First-principles data

DD-r2SCAN run on diamond cubic Si in Fd-3m, In on Si's site next to a vacancy of Si, net spin 1 μB at charge 0 and 2 μB at charge -1 (remark: it has rearranged away from the named sites; the spin is unsure; such barriers missed their lab check, and real ones can be far lower) finished: classical barrier for electron capture at charge state 0 (configuration-coordinate diagram) = 1.95 eV, electron capture barrier from Marcus theory (initial charge state 0) = 2.28 eV
RPBE//r2SCAN+rVV10 run on β-Si₃N₄(0001) terminated with 6.0 NH₂ and 6.0 NH groups per nm², reaction N-SiH2I* + H → N-SiHI* + H2 (hydrogen abstraction by a radical; following N-H* + SiH2I2 → N-SiH2I* + HI; the grafted Si is bonded to one NH of the surface), in-plane supercell area of 1.50 nm² (remark: not checked against measurements) finished: ΔE from infinitely separated reactants to infinitely separated products = -0.93 eV, E(adsorbed products before desorption) − E(separated reactants) = -0.92 eV, E_des of the gas-phase product = 0.00 eV
B2GP-PLYP-D3(BJ)//ωB97X-D3(BJ) run on Al⁻ + Cl channel of DEA to gaseous AlCl (remark: not checked against measurements) finished: 0 K thermochemical threshold energy = 4.85 eV
LDA run on PbTiO₃ crystallized in a perovskite lattice, (001) epitaxial film at a biaxial misfit strain of -3%, P4mm phase, pseudocubic axes chosen so that a ≤ b (remark: not checked against measurements; functionals give different forms of the perovskite cell) finished: mean polar off-centring of titanium along the a axis = 0.000 Å, mean Ti polar displacement along the b axis = 0.000 Å, mean polar displacement Δ_Ti along c = 0.355 Å
CCSD(T)//ωB97X-D3(BJ) run on gas-phase dissociative electron attachment e⁻ + IrMeF3 → IrF3 + CH3⁻ (remark: not checked against measurements; a ground state's spin is unsure) finished: 0 K thermochemical threshold energy = 2.06 eV
HSE06 run on wurtzite GaN in P63mc, Mg on Ga's site next to a vacancy of N, in its lowest form at each charge (remark: not checked against measurements) finished: ΔE_form at ε_vol = -1.5% (hydrostatic), q = +2, EF at VBM = 223 meV, ΔE_form at ε_vol = +1.5% (hydrostatic), q = +2, EF at VBM = -228 meV, formation energy at -2% (001) biaxial strain relative to the unstrained crystal, charge state +2, Fermi level at the valence band maximum = 565 meV, formation energy at +2% (001) biaxial strain relative to the unstrained crystal, charge state +2, Fermi level at the valence band maximum = -385 meV, ΔE_form (-1% strain, uniaxial stress ∥ [100], q = +2, EF at VBM, most stable orientation) = 167 meV, ΔE_form (+1% strain, uniaxial stress ∥ [100], q = +2, EF at VBM, most stable orientation) = -54 meV
r2SCAN+rVV10 on r2SCAN geometries run on additional Ru atom in carbon-doped oxide (SiCOH) with one methyl per Si atom, εF = Eg/2, referenced to the VBM (remark: not checked against measurements; the glass is a bond-switching model; a higher charge may be more stable) finished: lowest-energy charge state = 0.00 e
optB88-vdW//rev-vdW-DF2 run on decomposition of adsorbed CCCC to adsorbed CCC and adsorbed atomic carbon on the Rh(211) surface (remark: not checked against measurements) finished: reaction energy with each species adsorbed separately = -0.30 eV
r2SCAN+rVV10 run on clean Mo(110) surface, reaction [C8H17S]* + Mo(CO)6 → [C8H17S]Mo(CO)5* + CO at a full inhibitor layer of 1-octanethiol (bound by OctSH → C8H17S* + ½ H2; 5.9 per nm²), less one molecule per cell,, A = 1.54 nm² per cell (remark: not checked against measurements; a structure isn't fully relaxed; from a constrained structure, not a true saddle; the reference layer relaxed to a lower form) finished: ΔETS (vs. separated reactants) = 2.56 eV, Ea from the adsorbed state = 3.00 eV
LAK on r2SCAN geometries run on InGaZnO₄ in the amorphous phase, O atom (bonded to 4 Zn; 3.71 Å from the defect) at interstitial H (charge -1; as a hydroxyl; nearest metals Zn at 2.3 Å, Zn at 2.5 Å, Ga at 2.6 Å, Zn at 2.6 Å and Ga at 2.7 Å) (remark: such values missed their lab check; a learned potential made the glass; metals trap two of the electrons, and in HSE06 such forms are almost never as stable as charge +1) finished: oxygen-17 quadrupolar coupling C_Q = -1.80 MHz
r2SCAN on r2SCAN+rVV10 geometries run on amorphous SiO₂ with 4.1 Si-CH₃ groups/nm², C atom (in C6H10; bonded to 2 C, and to C of the surface) of reacted 3-hexyne (turned into C7H13 (with CH3 from the slab, on Si)), coverage 0.69 × 10¹⁴ cm⁻² (remark: one small patch, and a learned potential made the glass; other products may be lower) finished: ground-state Bader charge of C = 0.02 e, C Bader charge (core-hole state, incl. hole charge) = -1.16 e, gain in QTAIM electron population of the adsorbate due to the core hole (exaggerates the charge transfer) = 0.65
PBE0-D3(BJ) run on the gas-phase reaction Fe(CO)4(NH3) → Fe(CO)4 + NH3 (remark: this method missed its lab check; a ground state's spin is unsure) finished: reaction enthalpy for bond cleavage at 298 K = 92.4 kJ mol⁻¹, reaction entropy at 298 K and 1 bar = 172 J/(mol K)